According to DFT-HSE06, Fe substituting for Ti in SrTiSi2O7 [Cmcm] (1 in 4) has an a-axis length of 5.348 angstrom, a length of lattice vector b of 14.63 angstrom, a length of lattice vector c of 7.074 angstrom, a mean separation between the doped site and its nearest neighbour (NN) of 1.606 angstrom and a change in average atomic volume of 0.242 %. At the DFT-r2SCAN level, CuTiGe [I4/mmm] shows an a-axis length of 3.633 angstrom, a length of lattice vector c of 13.14 angstrom, a crystal density of 7.049 g cm⁻³, a ⟨d_NN⟩ of 2.545 angstrom and a minimum distance between any two atoms of 2.520 angstrom.